crystal, space group, case, functional, result, experiment
BeCO3, P4122, -, DFT-r2SCAN, E_f -2.06 eV per atom, BeCO3 (phase not stated): formation enthalpy -245 kcal/mol (298.15 K)
TlBr3, Cccm, -, DFT-r2SCAN, volume per atom 34.6 A^3/atom, -
tetragonal CaZn2Al2, "I4/mmm, tetragonal", -, DFT-r2SCAN, magnetic moment 0.00 μB/atom, -
wulfenite (PbMoO4), -, (112) face, DFT-r2SCAN, surface energy 0.34 J/m2, -